First-principles data

Zr2CoNi [P21/m] by PBEsol+DMFT => largest lasting moment of a d shell in the paramagnet 0.066 μB, largest instantaneous moment of a d shell 1.424 μB, mass enhancement of the quasiparticles 1.100
FePt4 [C2/m] by PBEsol+DMFT => largest lasting moment of a d shell in the paramagnet 2.655 μB, largest instantaneous moment of a d shell 2.865 μB
HfMoCN [P31m] by PBEsol+DMFT => largest lasting moment of a d shell in the paramagnet 0.192 μB, largest instantaneous moment of a d shell 1.753 μB, mass enhancement of the quasiparticles 1.079
Ta3WCo2 [Fmm2], biaxially strained by -1.5% in the (001) plane by PBEsol+DMFT => largest lasting moment of a d shell in the paramagnet 0.075 μB, largest instantaneous moment of a d shell 1.438 μB, mass enhancement of the quasiparticles 1.075
infinite-layer CaCuO2, biaxially strained by -0.8% in the (110) plane by PBEsol+DMFT => largest lasting moment of a d shell in the paramagnet 0.234 μB, largest instantaneous moment of a d shell 0.791 μB, mass enhancement of the quasiparticles 2.069
lithium chromite [P2/c] by PBEsol+DMFT => largest lasting moment of a d shell in the paramagnet 2.874 μB, largest instantaneous moment of a d shell 3.022 μB
Y2NiZnSi2 [Pmm2] by PBEsol+DMFT => largest lasting moment of a d shell in the paramagnet 0.050 μB, largest instantaneous moment of a d shell 0.991 μB, mass enhancement of the quasiparticles 1.069
Ta2VNi [P4/mmm] by PBEsol+DMFT => largest lasting moment of a d shell in the paramagnet 0.225 μB, largest instantaneous moment of a d shell 1.808 μB, mass enhancement of the quasiparticles 1.185